decomposition of chemisorbed or physisorbed SiCl₂F₂ to surface-bound SiClF₂ and Cl on Si/Ti-terminated Ti₅Si₃(0001) by harmonic transition-state theory on rev-vdW-DF2 (remark: this method missed its lab check on barriers; the program warned about an electronic state; the barrier may be too low, as DFT didn't follow the whole path; it probably has a faster way to split) => log10 of the forward rate constant in s⁻¹ (200 °C) 9.9, log10 of the forward rate constant in s⁻¹ (300 °C) 10.4, log10 of the forward rate constant in s⁻¹ (400 °C) 10.8, log10 of the backward rate constant in s⁻¹ (300 °C, per site at unit coverages) -5.5, log10 of the reaction probability per collision from the gas (300 °C) 0.0